DFT results

the gas-phase reaction HfCp2Cl2 + Si(NH2)4 → Hf(NH2)CpCl2 + Si(NH2)3(cyclo[CHCHCHCHCH]), second reactant: a molecular model of an amino group; surface modeled: silicon nitride by r2SCAN-D4//ωB97X-D3(BJ) (remark: not checked against measurements) → enthalpy of reaction at 298 K 107.1 kJ mol⁻¹
the gas-phase protolysis WH2Cp2 + HN(CH3)2 → WH(N(CH3)2)Cp2 + H2 by r2SCAN-D4//ωB97X-D3(BJ) (remark: the same calculation in ωB97M-V missed its lab check on transition metals' reaction enthalpies) → enthalpy of reaction at 298 K 31.5 kJ mol⁻¹